Crystal	Symmetry	Case	Theory	Result
HfTi2VN4	P4mm, #99	Se_N defect (next to 1 Hf and 5 Ti), site fraction 1/16	HISS	DOS near EF (about ±0.4 eV) 0.113 states/eV per atom; electron spin polarization in an energy window around EF -24.08 %; net spin magnetization integrated over the cell 10.74 μ_B; maximum local spin moment 2.157 μ_B
paramontroseite vanadium(IV) oxide	Pnma, #62	-	r2SCAN-L	DOS near EF (about ±0.4 eV) 0.473 states/eV per atom; electron spin polarization in an energy window around EF 98.94 %; maximum local spin moment 1.063 μ_B